Simulation summary

HSE06 on r2SCAN+rVV10 geometries run on m-phase ZrO2 (P21/c) containing aluminum at 6.25% and tungsten at 3.12% of all cations, fully relaxed, single Zr29Al2WO64 SQS (remark: not checked against measurements) finished: highest filled level relative to the polar Pca21 phase's (aligned at the anions) = 0.06 eV, lowest empty level relative to the polar Pca21 phase's (aligned at the anions) = -0.14 eV
r2SCAN+rVV10 run on β-Si3N4(0001) with 6.0 NH2 and 6.0 NH per nm², reaction N-InMe2* + N2H4 → N-InMe(NHNH2)* + CH4 (co-reactant's ligand exchange; following N-H* + InMe3 → N-InMe2* + CH4; the grafted In is bonded to one N and two NH2 of the surface), 1.50 nm² cell finished: highest occupied level of the slab (after the step, with any gaseous product gone, relative to vacuum) = -4.62 eV, lowest unoccupied level of the slab (after the step, with any gaseous product gone, relative to vacuum) = -1.08 eV, change in the cell's outward dipole (after the step, with any gaseous product gone, from the surface before the step) = -0.16 e Å
HSE06 on r2SCAN geometries run on amorphous In-Ga-Zn-O (In:Ga:Zn = 3:1:1), O atom (bonded to 1 In, 2 Ga and 1 Zn; 2.67 Å from the defect) at an O vacancy with one H 2.9 Å away (charge -1; as H on metal; the missing O was bonded to 2 In, 1 Ga and 1 Zn; the metals nearest to the vacant site are Ga at 1.4 Å, In at 2.0 Å, In at 2.2 Å, Zn at 2.4 Å and Ga at 3.2 Å) (remark: such values missed their lab check; a learned potential made the glass; the structure isn't a minimum in HSE06; it may ionize in a larger cell; metals trap two of the electrons, and in HSE06 such forms are almost never as stable as charge +1; the sign means little, as η is near 1) finished: quadrupole coupling C_Q of ¹⁷O = -3.02 MHz
LAK on r2SCAN geometries run on amorphous oxide of In and Zn in the atomic ratio 1:5, O atom (bonded to 4 Zn; 3.82 Å from the defect) at interstitial H (charge -1; as a hydroxyl; nearest metals Zn at 2.3 Å, Zn at 2.5 Å, Zn at 2.5 Å, Zn at 2.5 Å and In at 2.8 Å) (remark: such values missed their lab check; a learned potential made the glass; it may ionize in a larger cell; metals trap two of the electrons, and in HSE06 such forms are almost never as stable as charge +1; includes a lasting rearrangement of the glass) finished: quadrupole coupling C_Q of ¹⁷O = -1.91 MHz